Calculated properties

When a Mo atom (in C5MoO5; bonded to 5 C, and to Si and Ge of the surface) of reacted Mo(CO)6 (split into C5MoO5 (on Ge and Si) and CO (on Si)) on bare Si0.5Ge0.5(100) in the p(2×2) buckled-dimer reconstruction (adsorbed at an areal density of 0.82/nm²) is calculated with r2SCAN+rVV10 (remark: one random arrangement of the alloy; other products may be lower), the shortest Mo-C bond distance is 2.01 Å, the longest Mo-C bond distance is 2.06 Å, the r(Mo_ads–Si_surf) is 2.75 Å, the r(Mo_ads–Ge_surf) is 2.75 Å and the vertical offset Δz from the highest non-H atom of the pre-adsorption surface is 2.0 Å.